Al (aluminum) [Fm-3m], Ti_Al-H_i pair, 108-site supercell, pair separation 3.42 Å, 2 common host neighbors, H coordinated by 4 Al | PBEsol on rescaled r2SCAN geometries (remark: not checked against measurements; takes r2SCAN's k-mesh correction, which is too large for this functional; may not be converged with the k-mesh) | binding energy Eb (positive values indicate an attractive interaction) 0.023 eV
one Hf atom on free-standing graphene with a six-atom hole (one ring) whose 6 rim atoms are replaced by O | HSE06+rVV10 on r2SCAN+rVV10 geometries (remark: the same calculation in r2SCAN+rVV10 missed its lab check; a lower state that displaces an atom of the sheet isn't counted) | adsorption energy at the most stable site, relative to the isolated atom (positive = bound) 5.28 eV | lowest-energy-site energy with respect to an adatom on the pristine monolayer -3.66 eV
one Ni atom on free-standing graphene with a divacancy whose 4 rim atoms are replaced by N and O in turn | rev-vdW-DF2 on r2SCAN+rVV10 geometries (remark: the same calculation in r2SCAN+rVV10 missed its lab check) | adsorption energy at the most stable site, relative to the isolated atom (positive = bound) 4.09 eV | lowest-energy-site energy with respect to an adatom on the pristine monolayer -2.58 eV
one Cu adatom on free-standing monolayer 1H-MoS2 with two S vacancies, one per face at the closest possible separation, under 6% biaxial tensile strain | RPBE on r2SCAN+rVV10 geometries (remark: the same calculation in r2SCAN+rVV10 missed its lab check) | adsorption energy at the most stable site, relative to the isolated atom (positive = bound) 2.67 eV | relative energy of the permeation transition state (reference: isolated atom) -2.25 eV | lowest-energy-site energy with respect to an adatom on the pristine monolayer -1.30 eV | energy at the through-sheet saddle point with respect to an adatom on the defect-free sheet -0.89 eV
Cs adatom on free-standing single-layer 1H-MoS2 with a 21.8° tilt boundary of 5- and 7-fold rings containing Mo-Mo bonds | RPBE on r2SCAN+rVV10 geometries (remark: the same calculation in r2SCAN+rVV10 missed its lab check) | adsorption energy at the most stable site, relative to the isolated atom (positive = bound) 2.73 eV | relative energy of the permeation transition state (reference: isolated atom) 6.14 eV | lowest-energy-site energy with respect to an adatom on the pristine monolayer -1.35 eV | energy at the through-sheet saddle point with respect to an adatom on the defect-free sheet 7.52 eV
lone nickel atom on a free-standing one-layer 1T-HfS2 membrane with two S vacancies, one in each face and as near each other as possible | rev-vdW-DF2 on r2SCAN+rVV10 geometries (remark: the same calculation in r2SCAN+rVV10 missed its lab check) | adsorption energy at the most stable site, relative to the isolated atom (positive = bound) 5.35 eV | relative energy of the permeation transition state (reference: isolated atom) -4.10 eV | lowest-energy-site energy with respect to an adatom on the pristine monolayer -0.91 eV | energy at the through-sheet saddle point with respect to an adatom on the defect-free sheet 0.34 eV
free-standing monolayer 1H-MoS2 with one Re_Mo substitutional defect and one adsorbed Fe atom | HSE06+rVV10 on r2SCAN+rVV10 geometries (remark: the same calculation in r2SCAN+rVV10 missed its lab check) | adsorption energy at the most stable site, relative to the isolated atom (positive = bound) 1.19 eV | relative energy of the permeation transition state (reference: isolated atom) 0.63 eV | lowest-energy-site energy with respect to an adatom on the pristine monolayer -0.15 eV | energy at the through-sheet saddle point with respect to an adatom on the defect-free sheet 1.67 eV
one gold atom on a suspended hexagonal BN single layer with a four-atom nanopore centred on a missing B site, its three neighbours also missing | HSE06+rVV10 on r2SCAN+rVV10 geometries (remark: the same calculation in r2SCAN+rVV10 missed its lab check) | adsorption energy at the most stable site, relative to the isolated atom (positive = bound) 1.80 eV | relative energy of the permeation transition state (reference: isolated atom) -1.73 eV | lowest-energy-site energy with respect to an adatom on the pristine monolayer -1.48 eV | energy at the through-sheet saddle point with respect to an adatom on the defect-free sheet -1.41 eV